Simulation summary

BaZn3Al4 (P4/mmm), on the lattice of CaZn3Al4; DFT (PBEsol); ab-plane electron-phonon resistivity at 300 K 7.537 uOhm cm; e-ph resistivity at 300 K (I ∥ c) 30.44 uOhm cm; electron-phonon coupling constant λ 0.263; electron mean free path at 300 K 16.39 nm
Si3C (C2/m); HSE06 hybrid DFT; electronic density of states near the Fermi level (within about 0.2 eV) 0.125 states/eV per atom
CoPd2In2 (P3m1); optPBE-vdW; net magnetic moment μ 0.3 Bohr magnetons per atom
CsAcSeTe (R3m), under uniaxial strain of -0.8% in the [0001] direction; PET-OMat-S (machine-learned potential); volume 43 A^3/atom
Al$_3$BP$_4$ (R3m); PBE0; volume 18 A^3/atom
GaAl$_2$P$_3$ (P3m1), (0001) biaxial strain, ε = -2.4%; TASK; calculated energy gap 2.1 eV
Ti2SnSe6 (P-3m1); rVV10; C33 40.78 GPa; C44 9.37 GPa; Poisson's ratio (Voigt–Reuss–Hill average) 0.276
Sb3Al3N2As4 (P3m1); DFT-LDA (remark: doubtful: it includes the strain energy of another functional's geometry); formation energy 0.0 eV/atom
NbCu$_2$ (Immm); WC; formation energy 0.1 eV/atom
YPdGe$_2$ (R$\bar{3}$m); DFT (PBEsol); C13 72.63 GPa; C33 126.4 GPa; C44 51.70 GPa; intraband plasma frequency ω$_p$ (isotropic average) 4.582 eV; Drude plasma frequency for light polarized in the basal plane 4.433 eV; bare c-axis plasma frequency ω$_p$,c 4.866 eV
γ-silicon nitride (Fd$\bar{3}$m), +2.4% [001] uniaxial strain, lateral dimensions fixed; r2SCAN meta-GGA; mean nearest-neighbour (NN) spacing 1.815 angstrom; min. Si–1NN distance 1.789 angstrom; maximum first-shell bond length around silicon 1.915 angstrom
potassium tellurite (K$_2$TeO$_3$) (Cc); MACE-MPA-0 (machine-learned potential); lowest ω$_{opt}$(Γ) (< 0 if imaginary) 45.10 cm⁻¹
BaPt$_5$ (P6/mmm); r²SCAN+SOC; volume 19 A^3/atom
SrCa$_5$O$_6$ (C2/m); r2SCAN meta-GGA; mass density 3.703 g/cm^3; mean nearest-neighbour (NN) spacing 2.378 angstrom; unit-cell parameter a 5.954 angstrom; b-axis length 10.31 angstrom; c-axis length 5.949 angstrom; conventional unit cell angle β 109.5 °
Ta$_2$Ge$_3$ (I4/mmm); optPBE-vdW; volume 17 A^3/atom
aluminum niobate (AlNbO$_4$) (Pnc2); HSE06 hybrid DFT; volume 10 A^3/atom
CaNi$_4$AsP$_2$ (P4/mmm); PET-OMat-S (machine-learned potential); C44 68.46 GPa; Poisson's ratio (Voigt–Reuss–Hill average) 0.299; longitudinal wave velocity of the polycrystalline aggregate 5.762 km/s; transverse acoustic velocity v$_T$ in polycrystalline form 3.086 km/s; Debye temperature from elastic constants 425.6 K
GaPSSe$_3$ (P1), biaxially strained by +1.5% in the (001) plane, cell otherwise fixed; r2SCAN meta-GGA; strain energy 1.507 meV per atom; ⟨σ$_∥$⟩ (tension positive) 0.600 GPa
Cu$_2$MgSiSe$_2$Te$_2$ (Fmm2); PBEsol+U; m$_h$* (harmonic average over directions) 0.296 m₀
PrCoSi (P4/nmm); r2SCAN meta-GGA (remark: doubtful); volume 19 A^3/atom
Nb$_2$CoIr$_3$ (R$\bar{3}$m); DFT (PBEsol); formation energy -0.3 eV/atom
In$_3$Al$_2$P$_2$Sb$_3$ (R3m), under uniaxial strain of +1.5% in the [1$\bar{1}$00] direction; r2SCAN meta-GGA; mean strain normal to the load axis -0.413 %
Cs$_2$FeCdC$_6$N$_6$ (Fm$\bar{3}$m), at 8 GPa; PBEsol+DMFT; maximum PM-phase persistent d-shell moment 0.031 μ_B; largest instantaneous d-electron local moment 1.431 μ_B
Nb$_2$NiSi$_2$ (Immm); DFT (PBEsol); bulk resistivity at room temperature 26 uOhm cm